Computed values

Task: estimate the DFT (r2SCAN) result for a Zn atom (neighbours O at 1.89, 1.99, 2.00 and 2.02 Å; nearest metal Zn at 2.61 Å; 3.93 Å from the defect) at interstitial H (charge +1; as a hydroxyl; nearest metals Zn at 2.5 Å, In at 2.6 Å, Zn at 2.6 Å, Zn at 2.6 Å and Zn at 2.6 Å) in indium zinc oxide (amorphous, 1 In per 3 Zn) (remark: not checked against measurements; a learned potential made the glass; without the cell's charged background, about 0.2 eV higher per unit of positive charge; with the core hole its sign may differ).
Answer: initial-state Zn 1s binding energy relative to the average for zinc in the defect-free film 0.16 eV and initial-state Zn 1s core-level binding energy shift relative to the same atom in the defect-free structure 0.24 eV

Q: What does DFT (r2SCAN) give for a Zn atom (bonded to 4 O; 2.38 Å from the defect) at an O vacancy (charge +2; the missing O was bonded to 2 Ga and 1 Zn; nearest metals Ga at 2.0 Å, Zn at 2.4 Å, Ga at 2.9 Å, Ga at 3.0 Å and Ga at 3.1 Å) in gallium zinc oxide (amorphous, 5 Ga per 1 Zn) (remark: not checked against measurements; a learned potential made the glass; includes a lasting rearrangement of the glass; without the cell's charged background, about 0.2 eV higher per unit of positive charge; with the core hole its sign may differ)?
A: The initial-state Zn 1s binding energy relative to the average for zinc in the defect-free film is 0.42 eV and the initial-state Zn 1s core-level binding energy shift relative to the same atom in the defect-free structure is 0.27 eV.

Task: estimate the DFT (r2SCAN) result for a Zn atom (neighbours O at 1.94, 2.00 and 2.03 Å; H at 1.61 Å; nearest metal Zn at 2.71 Å; 1.61 Å from the defect) at an O vacancy holding one H (charge +1; as H on metal; the missing O was bonded to 1 In and 3 Zn; nearest metals Zn at 1.6 Å, Zn at 2.3 Å, In at 2.3 Å, Zn at 2.9 Å and Zn at 3.6 Å) in amorphous In-Zn oxide (In:Zn = 1:2) (remark: not checked against measurements; a learned potential made the glass; includes a lasting rearrangement of the glass; without the cell's charged background, about 0.2 eV higher per unit of positive charge; with the core hole its sign may differ).
Answer: initial-state Zn 1s binding energy relative to the average for zinc in the defect-free film 0.56 eV and initial-state Zn 1s core-level binding energy shift relative to the same atom in the defect-free structure 0.44 eV

Task: estimate the DFT (r2SCAN) result for a Zn atom (with a share of the trapped electrons; neighbours O at 1.89, 2.02 and 2.06 Å; nearest metal Ga at 2.35 Å; 2.35 Å from the defect) at interstitial H (charge -1; as a hydroxyl; nearest metals Zn at 2.3 Å, In at 2.6 Å, Ga at 2.7 Å, In at 2.8 Å and Ga at 2.8 Å) in amorphous 1:1:4 indium-gallium-zinc oxide (remark: not checked against measurements; a learned potential made the glass; it may ionize in a larger cell; metals trap two of the electrons, and in HSE06 such forms are almost never as stable as charge +1; without the cell's charged background, about 0.2 eV higher per unit of positive charge; with the core hole its sign may differ).
Answer: initial-state Zn 1s binding energy relative to the average for zinc in the defect-free film 0.62 eV and initial-state Zn 1s core-level binding energy shift relative to the same atom in the defect-free structure 0.78 eV